Computed values

The (010) surface of GaAlSb2 (space group Cm) (8.4 Å film) was studied in PET-MAD-S 1.6 (machine-learned potential), where its surface energy equals 0.49 J/m².